Computed values

Calculations on the (11-20) face of PtAg2Cu4 in R3m (5.4 Å thin film) with HISS (remark: doubtful: it includes the strain energy of another functional's geometry) yield a surface energy of 1.34 J/m². With DFT (PBEsol), we obtain for the (110) surface of LaZnSi in I41md (4.5 Å film) a surface energy of 1.24 J/m². With r2SCAN meta-GGA, we obtain for the (110) surface of CoPt4Zn in P4/mmm (7.7 Å film) (remark: doubtful: it includes the strain energy of another functional's geometry) a surface energy of 2.01 J/m². With PET-OMat-S (machine-learned potential), we obtain for the (010) face of LiO3 (lithium ozonide) in Imm2 (12.4 Å thin film) a surface energy of 0.34 J/m². Calculations on the (110) face of TiRhAs in F-43m (10.3 Å thin film) with SCAN+rVV10 (remark: doubtful: it includes the strain energy of another functional's geometry) yield a surface energy of 2.11 J/m². With DFT (PBEsol), we obtain for the (100) face of V8Ni in I4/mmm (13.0 Å thin film) (remark: doubtful: the cells may be in different spin or electronic states, so their differences needn't come from the stated change) a surface energy of 3.23 J/m². With GAM, we obtain for the (110) face of FeCoPd4 in P4/mmm (7.6 Å thin film) (remark: doubtful: it includes the strain energy of another functional's geometry) a surface energy of 1.46 J/m². Calculations on the (11-20) face of FeCo3Ni2 in P3m1 (4.9 Å thin film) with EAM (force field) yield a surface energy of 2.12 J/m². With rVV10+SOC, we obtain for the (100) face of BaGa in I4/mmm (14.6 Å thin film) (remark: doubtful: it includes the strain energy of another functional's geometry) a surface energy of 0.75 J/m². With SevenNet-0 (machine-learned potential), we obtain for the (0001) face of Co3Ga2Al2 in R-3m (12.8 Å thin film) a surface energy of 1.20 J/m². Calculations on the (11-20) surface of HfZr3Sb2P2 in P3m1 (9.5 Å film) with HSE06 hybrid DFT (remark: doubtful: it includes the strain energy of another functional's geometry) yield a surface energy of 1.67 J/m². With DFT (PBEsol), we obtain for the (110) face of La4YIn5 in P4/mmm (5.4 Å thin film) a surface energy of 0.88 J/m². With PBEsol+SOC, we obtain for the (110) face of ThS2 (thorium disulfide) in Fm-3m (11.7 Å thin film) a surface energy of 0.77 J/m². Calculations on the (11-20) face of V4ZnC2S in P-6m2 (6.0 Å thin film) with HSE06 hybrid DFT (remark: doubtful: it includes the strain energy of another functional's geometry) yield a surface energy of 2.34 J/m². Calculations on the (001) surface of HfTa5W6 in Immm (13.7 Å film) with DFT-LDA (remark: doubtful: it includes the strain energy of another functional's geometry) yield a surface energy of 3.41 J/m². Calculations on the (100) surface of In2Ga3As3Sb2 in Imm2 (6.3 Å film) with r2SCAN meta-GGA yield a surface energy of 0.55 J/m². With DFT (PBEsol), we obtain for the (111) face of Nb2Ru6B in Fm-3m (4.5 Å thin film) a surface energy of 2.91 J/m². With HISS+SOC, we obtain for the (100) surface of Zr2AuAl2 in P4/mbm (16.4 Å film) (remark: doubtful: it includes the strain energy of another functional's geometry) a surface energy of 2.07 J/m². Calculations on the (10-10) face of BaCuO2 (barium cuprate) in P3121 (16.3 Å thin film) with DFT (PBEsol) yield a surface energy of 0.69 J/m². Calculations on the (010) surface of MoBiO4 in Pnc2 (5.4 Å film) with PET-OMat-S (machine-learned potential) yield a surface energy of 0.41 J/m². With DFT (PBEsol), we obtain for the (110) face of Ta3Mo in Fm-3m (4.6 Å thin film) a surface energy of 2.74 J/m². With MEAM (force field), we obtain for the (111) surface of Pd in Fm-3m (8.9 Å film) a surface energy of 1.43 J/m². Experiment gives Pd (fcc, Fm-3m) a mean surface energy of 2.1 J/m². Calculations on the (100) face of Ta5Mo in C2/m (9.8 Å thin film) with DFT (PBEsol) yield a surface energy of 2.90 J/m². Calculations on the (11-20) face of HgGaSbTe in R3m (6.6 Å thin film) with DFT-LDA (remark: doubtful: it includes the strain energy of another functional's geometry) yield a surface energy of 0.42 J/m². Calculations on the (10-10) surface of FeCo3 in P-3m1 (8.5 Å film) with SevenNet-l3i5 (machine-learned potential) yield a surface energy of 2.15 J/m². Calculations on the (101) surface of Mn2FeB2 in P4/mbm (6.4 Å film) with HSE06 hybrid DFT (remark: doubtful: it includes the strain energy of another functional's geometry) yield a surface energy of 2.77 J/m². Calculations on the (110) face of GaAsO4 (gallium arsenate) in C2221 (15.0 Å thin film) with LAK (remark: doubtful: it includes the strain energy of another functional's geometry) yield a surface energy of 0.89 J/m². Calculations on the (100) surface of Li5CuO4 in C2/m (8.9 Å film) with SevenNet-0 (machine-learned potential) yield a surface energy of 1.29 J/m². Calculations on the (110) face of TiAuCuIn in F-43m (6.8 Å thin film) with r2SCAN meta-GGA yield a surface energy of 1.26 J/m². With DFT (PBEsol), we obtain for the (100) surface of ScCuOS in P4/nmm (3.6 Å film) a surface energy of 0.71 J/m². With SevenNet-l3i5 (machine-learned potential), we obtain for the (100) face of LaPtGe3 in I4mm (9.0 Å thin film) a surface energy of 0.62 J/m². Calculations on the (010) face of ZrSb in Cmcm (10.4 Å thin film) with PET-OMat-S (machine-learned potential) yield a surface energy of 0.78 J/m².